RePd5 (space group No. 65) by r2SCAN => cell volume per atom 14.7 Å^3/atom